| Formula | System | Theory | Remark | Result |
|---|---|---|---|---|
| β-Si3N4(10-10) (NH2: 4.5 nm⁻², NH: 4.5 nm⁻²) | etch step (*N)3Si(NH2) + HF(g) + H2O(g) → (*N)2SiF(NH2) + *NH + H2O(g) (HF breaking the Si-N back bond, with H2O as the proton's relay), supercell cross-section 1.32 nm² | r2SCAN+rVV10 | not checked against measurements | reaction energy (from the separated reactants to the separated products) -0.60 eV; reaction energy (from the separated reactants to the separated products, at the best site found) -0.85 eV |
| the reaction BH3* → BH2* + H* on Ru(10-15) precovered with 2.4 Me-amd per nm² | 1.69 nm² cell, Me-amd: N,N'-dimethylacetamidinate | r2SCAN+rVV10//rev-vdW-DF2 | not checked against measurements | reaction energy (each species adsorbed separately) -0.44 eV |
| *CH3C(CH3)NH → *CH3C(CH2)NH + *H on the Hf/N-terminated HfN(100) facet | - | optB88-vdW//rev-vdW-DF2 | not checked against measurements | reaction energy (each species adsorbed separately) -0.48 eV |
| the reaction SiHCl3* → SiHCl2* + Cl* on Ru/Si-terminated CsCl-type RuSi(110) precovered with 14.4 Si per nm² | 0.97 nm² cell | r2SCAN+rVV10//rev-vdW-DF2 | not checked against measurements; the surface itself rearranges | reaction energy (each species adsorbed separately) -0.41 eV |
| AlBrI* dissociation to AlBr* + I* on the (110) face of Al-terminated D0₂₃ (ZrAl3-type) ZrAl3 | - | r2SCAN+rVV10//rev-vdW-DF2 | this method puts whole depositions too far uphill | reaction energy (each species adsorbed separately) -0.02 eV |
| NH3* → NH2* + H* on EtCp-precovered Ir(211) (1.6 EtCp/nm²) | cell cross-section 1.82 nm^2 | optB88-vdW//rev-vdW-DF2 | not checked against measurements | reaction energy (each species adsorbed separately) -0.71 eV |
| SnO2 in non-crystalline form | reaction Sn-O + CH3OH → Sn-OCH3 + H-O of one molecule with one Sn-O bond, attack at the Sn of one SnO6 unit, 2.13 Å bond taken as typical, leaving O shared by 3 Sn at 99° and 105° to this bond | PBE0-D3(BJ) on r2SCAN+rVV10 geometries | the same calculation in r2SCAN+rVV10 missed its lab check on reaction energies; a learned potential made the glass; other bonds change too; the search is unsure in glasses with a metal; the molecule falls apart with no barrier; the attacked bond doesn't fully break; includes a lasting rearrangement of the glass | reaction energy (from the free gas and the empty glass, negative if favourable) 1.68 eV |
| otherwise adsorbate-free GaAs(110) surface | reaction H* + H* → H2(g) (recombinative desorption) at two bonded surface atoms (Ga-H and Sb-H), periodic surface cell, 1.35 nm² | r2SCAN+rVV10 | not checked against measurements | reaction energy (to the separated products) -0.11 eV; reaction energy (to the adsorbed products, before desorption) -0.19 eV; desorption energy of the gaseous product 0.08 eV |
| splitting of adsorbed SiClI2 into adsorbed SiI2 and one chlorine adatom on the silicon-terminated (210) face of HfSi (axis lengths b < c < a) | - | r2SCAN+rVV10//rev-vdW-DF2 | not checked against measurements | reaction energy (each species adsorbed separately) -0.47 eV |
| the reaction HCl* → Cl* + H* on Si-terminated NbSi2(10-12) precovered with 13.7 F per nm² | 1.53 nm² cell | r2SCAN+rVV10//rev-vdW-DF2 | not checked against measurements; the surface itself rearranges; may include a further rebuilding of the surface | reaction energy (each species adsorbed separately) -1.24 eV |
| conversion of adsorbed Al(CH3)3 and adsorbed RuCl2(CO)3 into adsorbed Al(CH3)3Cl and adsorbed RuCl(CO)3 on Al/Ru-terminated RuAl(110) | - | RPBE//rev-vdW-DF2 | this method puts whole depositions too far uphill | reaction energy (each species adsorbed separately) 0.28 eV |
| *SiCl3I → *SiCl3 + *I on the Si/Ti-terminated Ti5Si3(0001) facet | - | r2SCAN+rVV10//rev-vdW-DF2 | not checked against measurements; run without spin, with rev-vdW-DF2's change with spin added; the program warned about an electronic state | reaction energy (each species adsorbed separately) -2.68 eV |
| TiO2 in non-crystalline form | reaction Ti-O + HCl → Ti-Cl + H-O of one molecule with one Ti-O bond, single site chosen for a low-energy TS and product: bond length 2.08 Å, Ti under attack bound to 5 O, departing O bound to 2 Ti with a bond angle of 143° | r2SCAN on r2SCAN+rVV10 geometries | the same calculation in r2SCAN+rVV10 missed its lab check on reaction energies; a learned potential made the glass; other bonds change too; the search is unsure in glasses with a metal; the molecule falls apart with no barrier; the attacked bond doesn't fully break | reaction energy (from the free gas and the empty glass, negative if favourable) -0.19 eV |
| 2×1 reconstruction of the clean Si(001) surface | reaction Al (adatom) + Si (top layer) → Al (top layer) + Si (adatom) (an adatom's exchange into the top layer), periodic surface cell, 2.36 nm² | r2SCAN+rVV10 | not checked against measurements; its electronic state is in doubt | reaction energy 0.40 eV |
| α-AlF3(11-20) | ligand transfer F* + Hacac → acac* + HF, which hands acac to a top Al atom (originally bonded to 5 F), 1.39 nm² cell | HSE06-D3(BJ)//r2SCAN+rVV10 | not checked against measurements; the product has a lower form | reaction energy (from the separated reactants to the separated products) -0.90 eV; desorption energy of the gaseous product 1.41 eV |
| reaction Cu(CH3C(O)CHC(CH2)O)(P(CH3)3)* → Cu(P(CH3)3)* + CH3C(O)CHC(CH2)O* on Al/Cu-terminated η2-CuAl(001) (axes b < c < a) | - | r2SCAN+rVV10//rev-vdW-DF2 | this method puts whole depositions too far uphill; a bond is so stretched that an adsorbate may be little more than its pieces | reaction energy (each species adsorbed separately) -0.23 eV |
| reaction Mo((CH3)3CN)2(N(CH3)2)2* → Mo((CH3)3CN)2(CH3NCH2)(N(CH3)2)* + H* on Mo(110) precovered with 4.6 CN per nm² | cell cross-section 1.75 nm^2 | r2SCAN+rVV10//rev-vdW-DF2 | this method puts whole depositions too far uphill; the surface itself rearranges; the layer rearranges into a higher form than its reference, and a lower one may exist | reaction energy (each species adsorbed separately) -0.60 eV |
| the reaction SiH4* + Br* → SiH3* + HBr* on Si-terminated hexagonal MoSi2(10-11) | - | RPBE//rev-vdW-DF2 | not checked against measurements; the surface itself rearranges | reaction energy (each species adsorbed separately) 0.60 eV |
| the reaction CHCCHCHCO* → CHCHCCH* + CO* on Pt(111) | - | r2SCAN+rVV10//rev-vdW-DF2 | not checked against measurements | reaction energy (each species adsorbed separately) -0.59 eV |
| reaction AlH(CH3)2* → AlH(CH3)* + CH3* on Al/Ni-terminated NiAl(110) precovered with 2.4 dmap per nm² | 1.64 nm² cell, dmap: 1-dimethylamino-2-propoxide | rev-vdW-DF2 | this method puts whole depositions too far uphill; the layer rearranges into a higher form than its reference, and a lower one may exist; an adsorbed state may be short-lived; the layer rearranges into a lower form than its reference; the layer has a lower arrangement that the search missed | reaction energy (each species adsorbed separately) -0.29 eV |
| the reaction MoCl4* + SiCl3* → MoCl3* + SiCl4* on Si-terminated Mo5Si3(110) | - | RPBE//rev-vdW-DF2 | this method puts whole depositions too far uphill; a bond is so stretched that an adsorbate may be little more than its pieces | reaction energy (each species adsorbed separately) -0.47 eV |
| dissociation of adsorbed RhCl(CO) into adsorbed Rh(CO) and Cl on Rh(100) | - | RPBE//rev-vdW-DF2 | this method puts whole depositions too far uphill | reaction energy (each species adsorbed separately) 0.22 eV |
| AlN(10-10) with each topmost Al capped by one OH and each topmost N by one H | etch step *Al + *NH + HF(g) + HF(g) → *Al-F + *NH-H + HF(g) (HF splitting its H-F bond over Al and NH, with a second HF as the proton's relay), supercell cross-section 0.93 nm² | HSE06-D3(BJ)//r2SCAN+rVV10 | not checked against measurements; other bonds change too; the surface is metastable, as it has a lower form | reaction energy (from the separated reactants to the separated products) 0.05 eV; reaction energy (from the separated reactants to the adsorbed products, before desorption) -0.63 eV; desorption energy of the gaseous product 0.68 eV |
| otherwise H-covered 2×1 surface of 3C-SiC(001) | reaction F* + H* → HF(g) (recombinative desorption) at the two atoms of one dimer (Si-F and Si-H), periodic surface cell, 1.52 nm² | HSE06-D3(BJ)//r2SCAN+rVV10 | not checked against measurements | reaction energy (to the separated products) 4.33 eV |